Computed values

Q: What does r2SCAN meta-GGA give for Sb on P's site at the P core of the 30° Shockley partial in InP (F-43m) (Burgers vector 1/6⟨112⟩, line along ⟨110⟩, glide plane (111), core structure: glide set, with its core atoms paired along the line, one defect per 16.7 Å of line)?
A: The nearest-neighbor distance of Sb at the dislocation core, charge state 0 is 2.78 Å, the q_Löwdin(Sb) at the dislocation core, defect charge q = 0 is -0.04 e, the separation between the most favourable binding site and the centre of the dislocation core in charge state 0 is 3.6 Å and the ΔV/V (Voronoi) of its most favorable site in the clean core (q = 0) is 5.9 %.